Simulation summary

With rev-vdW-DF2, we obtain for the dissociation of adsorbed Cu(P(CH3)3)(acac) into Cu(acac)* and P(CH3)3* on Cu(111) (acac: acetylacetonate) a Cu-P distance in the transition state (breaking bond) of 2.53 Å, a magnitude of the transition state's imaginary frequency (rigid slab) of 56 cm-1, a net Bader charge on the adsorbate in the transition state of 0.02 e and a zero-point correction to the forward barrier of 0.00 eV.
Calculations on the elementary step Cu(P(CH3)3)* ⟶ Cu* + P(CH3)3* on Al-terminated θ-phase CuAl2(001) with rev-vdW-DF2 yield a Cu-P distance in the transition state (breaking bond) of 2.78 Å, a magnitude of the transition state's imaginary frequency (rigid slab) of 41 cm-1, a net Bader charge on the adsorbate in the transition state of -1.00 e and a zero-point correction to the forward barrier of -0.03 eV.